First-principles data

compound & symmetry & system & functional & remark & magnetic moment [μB per atom] \\
\hline
KUCuS3 & Cmcm, orthorhombic & +0.5% uniaxial deformation along [001] & DFT-PBEsol & - & 0.33 \\
Hf2Fe2Ir4CoNi3Ga4 & Fmm2, orthorhombic & - & DFT-r2SCAN & - & 0.47 \\
MnAs2Se2 & P-3m1, trigonal & - & DFT-HSE06 & - & 0.66 \\
FePdNi & C2/m, monoclinic & - & r2SCAN+rVV10 & - & 1.35 \\
Co2AgAl & P4/mmm, tetragonal & with the lattice vectors of Co2CuAl & DFT-r2SCAN & - & 0.59 \\
KNaMnCl6 & C2, monoclinic & spin spiral, turn angle 120° & DFT-PBEsol & - & 0.00 \\
FePdMn2N & P4/mmm, tetragonal & - & DFT-PBEsol & - & 1.58 \\
V4WIn3 & P4/mmm & - & DFT-PBEsol & - & 0.11 \\
MoTlOCl4 & C2, monoclinic & +3% uniaxial deformation along [001] & TASK & - & 0.14 \\
Sc3CoRh2Pt6 & C2/m, monoclinic & (001)-plane biaxial strain: -1.2% & DFT-PBEsol & - & 0.14 \\
TiCr2AlC2 & P63/mmc, hexagonal & - & DFT-HSE06 & - & 0.73 \\
UAg2Si2 & P4/nmm, tetragonal & - & DFT-PBEsol & - & 0.49 \\
Ni5Co2Sn & I4/mmm & - & PBEsol+SOC & - & 0.62 \\
Fe3Ir4Si & I4/mmm, tetragonal & - & DFT-r2SCAN & - & 0.00 \\
CeFe2Ga3 & P6/mmm, hexagonal & - & TM & doubtful & 0.00 \\
DyLi2Pb & Fm-3m & - & HISS & doubtful: the run may have ended in a false, metastable or unconverged electronic or spin state & 1.14 \\